Calculated properties

bare θ-TaN(0001), ending in Ta, surface Ta atom (bonded to H and 3 N, and to S of the adsorbate; level with the adsorbate-free surface's top heavy atom) beside reacted EtSH (split into C2H5 (on Ta), S (on Ta) and H (on Ta)), coverage 1.12 per nm² by r2SCAN on r2SCAN+rVV10 geometries (remark: the surface is metastable, as it has a lower form; other products may be lower) -> atoms-in-molecules (AIM) charge on Ta in the ground state 1.19 e, QTAIM charge of Ta in the presence of the core hole, including the hole's charge 0.57 e
4H-carborundum, pair made of a Si-on-C antisite and a H interstitial defect (Si_C–H_i), hexagonal C site, spin moment 1 μB in charge state 0 and 0 μB in charge state -1, metastable in charge state -1 by HSE06 + one-dimensional multiphonon theory (remark: one charge is never the lowest (negative U); other routes probably dominate; such values missed their lab check badly, and real capture can be far faster) -> hole capture cross-section σ_p at 300 K via direct multiphonon emission, defect charge q = -1 before capture 3.3e-17 cm², hole capture cross-section σ_p at 150 K via direct multiphonon emission, defect charge q = -1 before capture 5.5e-17 cm², hole capture cross-section σ_p at 450 K via direct multiphonon emission, defect charge q = -1 before capture 3.3e-17 cm², direct multiphonon hole capture coefficient at 300 K for the defect in charge state -1 3e-10 cm³/s, apparent activation energy E_σ for hole capture at charge -1, from the cross-section near 300 K -0.01 eV
unsupported (101) nanosheet comprising 6 cationic layers of t-HfO2 (P42/nmc), bare, 1 La_Hf + 1 F_O per 45 Å² cell in the top cation layer, hkl on a = 3.6, b = 3.6, c = 5.2 Å by r2SCAN+rVV10 (remark: not checked against measurements; the doped film is only metastable) -> average bond-vector distortion on doping, cation layer 1 counted from the dopant side 0.38 Å, average bond-vector distortion on doping, cation layer 2 counted from the dopant side 0.12 Å, average bond-vector distortion on doping, cation layer 3 counted from the dopant side 0.04 Å, average bond-vector distortion on doping, cation layer 4 counted from the dopant side 0.02 Å, average bond-vector distortion on doping, cation layer 5 counted from the dopant side 0.01 Å, average bond-vector distortion on doping, cation layer 6 counted from the dopant side 0.01 Å
amorphous AlF3, ligand transfer F* + Hacac → acac* + HF, which hands acac to a top Al atom (originally bonded to 5 F), 1.39 nm² cell by rev-vdW-DF2//r2SCAN+rVV10 (remark: not checked against measurements; one site of one small amorphous model; the product has a lower form) -> energy of reaction between the separated reactants and the separated products 0.63 eV, ΔE_des of the gaseous product 1.61 eV
amorphous InZnO_x (In/Zn = 1/5), Zn atom (bonded to 5 O at 2.04 to 2.35 Å), melt-quench model no. 6, without defects by HSE06 on r2SCAN geometries (remark: such values missed their lab check; a learned potential made the glass) -> ⁶⁷Zn NMR quadrupolar coupling parameter C_Q 5.7 MHz
freestanding (101)-oriented HfO2 thin film 8 cation layers thick, cut from the ferroelectric orthorhombic Pca2_1 phase, polar axis [001], F-substituted surfaces, 2 O per 36 Å² on each face exchanged for 2 F apiece by one-shot HSE06 on r2SCAN+rVV10 orbitals and geometries (remark: not checked against measurements; includes the effect of the field from its faces' net charge; the bare film is only metastable; it may have no barrier to the lower form; only metastable) -> formation energy of the F-substituted slab from the clean slab and HF with loss of H2O, per O replaced by 2 F (negative if favourable) -2.525 eV
bare W(110), band of the symmetric W-C stretch of C bonded to O and three W (one mode per cell) at the reacting site after the step Mo(CO)6 → Mo(CO)5* + CO*, 1.1 nm² cell by r2SCAN+rVV10 (remark: the product may have lower forms) -> mean bond length ⟨r⟩ of the stretching bonds 2.092 Å, Cartesian force constant of the bonded pair projected onto the bond axis 12.0 eV/Å², contribution of the assigned motion to the band 69 %
otherwise H-covered Si(110), band of the antisymmetric C-H stretch of CH3 bonded to Ge (2 modes per cell) at the reacting site before the step CH3* + H* → CH4(g) (at two bonded surface atoms (Ge-CH3 and Ge-H)), 1.3 nm² cell by rev-vdW-DF2 (remark: not checked against measurements) -> infrared intensity I_⊥ (per cell, field perpendicular to the surface plane) 0.3 km/mol